First-principles data

1. sinoite (disilicon dinitride oxide), W atom occupying a Si lattice site (W(Si)): DD-RSH-CAM (remark: spin-orbit coupling matters here, and is left out; less sure for a partly filled d or f shell; the host's gap may be too wide) trap level Et − Ev (-2/-3) 6.27 eV, trap depth Ec − Et (-2/-3) 1.84 eV
2. substrate-free 1L 2H-WSe2 with one Sn adatom: r²SCAN+rVV10 (remark: such values missed their lab check) trap level Et − Ev (+2/+1) -0.44 eV, trap depth Ec − Et (+2/+1) 2.15 eV, vacuum-aligned ε(+2/+1) -5.79 eV, trap level Et − Ev (+1/0) 0.51 eV, trap depth Ec − Et (+1/0) 1.19 eV, vacuum-aligned ε(+1/0) -4.84 eV
3. diamond cubic Si in Fd-3m, O on Si's site, in its lowest form at each charge: DD-r²SCAN trap level Et − Ev (0/-1) 0.82 eV, pressure coefficient of ε(0/-1) − EV 18 meV/GPa, rate of change with pressure of EC − ET for the (0/-1) level -35 meV/GPa [expt.: Si (Fd-3m): defect level above the valence band = 0.41 eV (for O, acceptor, deep level)]
4. Pd on Mo's site in free-standing monolayer 2H-MoTe2: dielectric-dependent range-separated hybrid r²SCAN (remark: such values missed their lab check) trap level Et − Ev (0/-1) 1.23 eV, trap depth Ec − Et (0/-1) 0.67 eV, vacuum-aligned ε(0/-1) -4.17 eV
5. monoclinic zirconium oxide, Al–H complex (Al(Zr)–H(i)), most stable configuration of each charge state: r2SCAN meta-GGA (remark: not checked against measurements) trap level Et − Ev (0/-2) 3.56 eV, pressure coefficient of ε(0/-2) − EV 8 meV/GPa, rate of change with pressure of EC − ET for the (0/-2) level -8 meV/GPa
6. O_i in low-density a-InGaZnO4 (ρ = 5.53 g/cm³), at a site where it rests at charge 0 as a peroxide ion, with O bonded to Zn at 2.06 Å, Ga at 2.23 Å, In at 2.43 Å, and O bonded to Zn at 2.03 Å, In at 2.19 Å: r2SCAN meta-GGA (remark: a learned potential made the glass; not checked against measurements, and a related check on crystals missed; one site in one model) trap level Et − Ev (0/-2) 0.79 eV
7. monoclinic hafnium dioxide, Sr atom occupying a Hf lattice site (Sr(Hf)), total magnetization (μB): 1 for q = +1, 0 for q = 0, metastable minimum for q = 0: r2SCAN meta-GGA (remark: this method missed its lab check) trap level Et − Ev (+1/0) 0.06 eV, trap depth Ec − Et (+1/0) 4.53 eV
8. alpha-aluminium oxide, Ag atom occupying an Al lattice site (Ag(Al)): DD-RSH-CAM (remark: less sure for a partly filled d or f shell; the host's gap may be too wide) trap level Et − Ev (-1/-2) 4.81 eV, trap depth Ec − Et (-1/-2) 5.17 eV
9. aluminum–nitrogen-vacancy complex, with aluminum on the boron sublattice, in a free-standing hexagonal BN monolayer: r²SCAN+rVV10 + SOC (remark: such values missed their lab check) trap level Et − Ev (+1/0) 1.17 eV, vacuum-aligned ε(+1/0) -4.87 eV, trap level Et − Ev (0/-1) 3.85 eV, vacuum-aligned ε(0/-1) -2.19 eV
10. an adatom of Sb on free-standing monolayer 2H-MoS2: r²SCAN+rVV10 + SOC (remark: such values missed their lab check) trap level Et − Ev (+1/0) 0.61 eV, trap depth Ec − Et (+1/0) 1.12 eV, vacuum-aligned ε(+1/0) -5.52 eV, trap level Et − Ev (0/-1) 1.92 eV, trap depth Ec − Et (0/-1) -0.20 eV, vacuum-aligned ε(0/-1) -4.20 eV
11. cubic Y2O3 in Ia-3, interstitial Ru: HSE06 hybrid DFT (remark: a lower state may be missing; less sure for a partly filled d or f shell; the host's gap may be too narrow; this method missed its lab check) trap level Et − Ev (+3/+2) 1.56 eV, trap depth Ec − Et (+3/+2) 4.09 eV, trap level Et − Ev (+2/+1) 3.63 eV, trap depth Ec − Et (+2/+1) 2.03 eV, trap level Et − Ev (+1/0) 4.19 eV, trap depth Ec − Et (+1/0) 1.47 eV
12. diamond-cubic germanium in Fd-3m, Au at a substitutional site (Au(Ge)), total magnetization (μB): 1 for q = 0, 0 for q = -1: DD-r²SCAN (remark: the spin is unsure) trap level Et − Ev (0/-1) 0.24 eV, trap depth Ec − Et (0/-1) 0.46 eV [expt.: Ge (Fd-3m): defect level above the valence band = 0.15 eV (for Au, acceptor, Au- ion), defect level below the conduction band = 0.04 eV (for Au, acceptor, substitutional)]
13. O interstitial in amorphous In-Ga-O (In:Ga = 2:1), at a site where it rests at charge 0 as a peroxide ion, with O bonded to Ga at 2.03 Å, In at 2.17 Å, In at 2.58 Å, and O bonded to Ga at 2.13 Å, In at 2.23 Å: HSE06 hybrid DFT (remark: a learned potential made the glass; not checked against measurements, and a related check on crystals missed; one site in one model) trap level Et − Ev (0/-2) 1.98 eV
14. zinc blende carborundum, Ru atom occupying a Si lattice site (Ru(Si)): G0W0@r²SCAN + r²SCAN relaxation energies (remark: less sure for a partly filled d or f shell; not converged with the cell's size; not checked against measurements) trap level Et − Ev (+1/0) 1.09 eV
15. ordered In0.75Al0.25As in P-43m, Sn atom occupying an As lattice site (Sn(As)), ordered alloy: HSE06 hybrid DFT (remark: spin-orbit coupling matters here, and is left out; a charge may not be stable; not checked against measurements) trap level Et − Ev (+1/0) 0.11 eV, trap depth Ec − Et (+1/0) 0.93 eV
16. zinc blende gallium monoarsenide in F-43m, vacant As site (Va(As)), total magnetization (μB): 1 for q = 0, 0 for q = -1: DD-r²SCAN (remark: one charge is never the lowest (negative U)) trap level Et − Ev (0/-1) 0.72 eV, trap depth Ec − Et (0/-1) 0.63 eV
17. β-trisilicon tetranitride in P6_3/m, Si–vacancy complex (Si(N)–Va(N)), on N bonded to 3 Si at 1.74 Å on average and N bonded to 3 Si at 1.74 Å on average, magnetization 1 μB per cell at charge -1 and 0 μB per cell at charge -2: HISS (remark: one charge is never the lowest (negative U); this method missed its lab check) trap level Et − Ev (-1/-2) 4.26 eV, trap depth Ec − Et (-1/-2) 2.37 eV
18. one N atom replacing one O atom in a-In2O3, on a fourfold-coordinated O site with In neighbors at 2.15, 2.17, 2.20 and 2.33 Å in the defect-free host: r2SCAN meta-GGA (remark: a learned potential made the glass; not checked against measurements, and a related check on crystals missed; one site in one model) trap level Et − Ev (+1/-1) 0.59 eV
19. ordered Hf0.5Zr0.5O2 in Cmmm, Fe atom occupying a Hf lattice site (Fe(Hf)): r²SCAN with HSE06 band edges (remark: less sure for a partly filled d or f shell; a charge may not be stable; the host's gap may be too narrow; this method missed its lab check) trap level Et − Ev (+1/0) 1.06 eV, trap depth Ec − Et (+1/0) 4.23 eV, trap level Et − Ev (0/-1) 1.20 eV, trap depth Ec − Et (0/-1) 4.10 eV
20. beta-gallia in C2/m, As atom occupying an O lattice site (As(O)), most stable configuration of each charge state: r2SCAN meta-GGA (remark: its two charges lie on unlike sites or axes; not checked against measurements) trap level Et − Ev (+1/-1) 2.17 eV, pressure coefficient of ε(+1/-1) − EV 4 meV/GPa, rate of change with pressure of EC − ET for the (+1/-1) level 41 meV/GPa
21. c-boron monoarsenide, interstitial W atom (W(i)): G0W0@r²SCAN + r²SCAN relaxation energies (remark: a lower state may be missing; spin-orbit coupling matters here, and is left out; less sure for a partly filled d or f shell; not converged with the cell's size; not checked against measurements) trap level Et − Ev (+1/0) 0.80 eV
22. ferroelectric LiTaO3 in R3c, interstitial W: G0W0@r²SCAN + r²SCAN relaxation energies (remark: a lower state may be missing; spin-orbit coupling matters here, and is left out; less sure for a partly filled d or f shell; the host's gap is unsure; not converged with the cell's size; not checked against measurements) trap level Et − Ev (+1/0) 4.69 eV
23. MgO in Fm-3m, B on O's site: DD-RSH-CAM (remark: an unsure finite-size correction; the host's gap may be too wide) trap level Et − Ev (+5/+4) 2.74 eV, trap depth Ec − Et (+5/+4) 5.78 eV
24. zinc-blende GaP in F-43m, O on P's site, net spin 0 μB at charge +1 and 1 μB at charge 0: r2SCAN meta-GGA (remark: this level is far from its measurements; this method missed its lab check) trap level Et − Ev (+1/0) 1.05 eV, trap depth Ec − Et (+1/0) 0.80 eV [expt.: GaP (F-43m): defect level above the valence band = 1.4515 eV (single crystal, for O, donor, zero-phonon photoneutralization threshold, near liquid He temperature, photoluminescence excitation), defect level below the conduction band = 0.898 eV (for O, donor, optical techniques)]
25. wurtzite aluminium nitride in P6_3mc, W atom occupying an Al lattice site (W(Al)): r²SCAN with HSE06 band edges (remark: spin-orbit coupling matters here, and is left out; less sure for a partly filled d or f shell; the host's gap may be too narrow) trap level Et − Ev (-1/-2) 5.17 eV, trap depth Ec − Et (-1/-2) 0.43 eV
26. vacancy of Se in free-standing monolayer PdSe2 (pentagonal): rev-vdW-DF2 (remark: such values missed their lab check) trap level Et − Ev (-1/-2) 1.94 eV, trap depth Ec − Et (-1/-2) -0.55 eV, vacuum-aligned ε(-1/-2) -3.65 eV
27. zinc-blende SiGe in F-43m, Ni on Si's site, an ordered alloy, net spin 1 μB at charge +1 and 2 μB at charge 0: r2SCAN meta-GGA (remark: the same atoms are lower as another defect; the spin is unsure; this method missed its lab check) trap level Et − Ev (+1/0) 0.05 eV, trap depth Ec − Et (+1/0) 0.73 eV
28. cubic dysprosium(III) oxide, interstitial C atom (C(i)): r²SCAN with HSE06 band edges (remark: a lower state may be missing; the host's gap may be too narrow; 4f levels left out) trap level Et − Ev (+2/+1) 3.00 eV, trap depth Ec − Et (+2/+1) 2.45 eV, trap level Et − Ev (-1/-2) 4.61 eV, trap depth Ec − Et (-1/-2) 0.84 eV
29. rutile magnesium difluoride, W atom occupying a Mg lattice site (W(Mg)): r²SCAN with HSE06 band edges (remark: spin-orbit coupling matters here, and is left out; less sure for a partly filled d or f shell; an unsure finite-size correction; the carriers may be the host's own; a charge may not be stable; the host's gap may be too narrow) trap level Et − Ev (+4/+3) 0.34 eV, trap depth Ec − Et (+4/+3) 9.13 eV, trap level Et − Ev (+3/+2) 1.53 eV, trap depth Ec − Et (+3/+2) 7.93 eV
30. adatom of O on free-standing monolayer ZrNCl (β): dielectric-dependent range-separated hybrid r²SCAN (remark: one charge is never the lowest in HSE06 (negative U); such values missed their lab check) trap level Et − Ev (-1/-2) 3.37 eV, trap depth Ec − Et (-1/-2) 0.52 eV, vacuum-aligned ε(-1/-2) -4.60 eV
31. an extra Ga atom in organosilicate glass (SiCOH) with one methyl group to each Si, mean over cells' lowest sites: r2SCAN meta-GGA (remark: not checked against measurements; the glass is a bond-switching model; inside a band) trap level Et − Ev (+2/+1) -0.54 eV
32. germanium atom replacing tungsten in a free-standing 2H-WS2 monolayer: rev-vdW-DF2 (remark: such values missed their lab check) trap level Et − Ev (-1/-2) 1.86 eV, trap depth Ec − Et (-1/-2) 0.00 eV, vacuum-aligned ε(-1/-2) -4.06 eV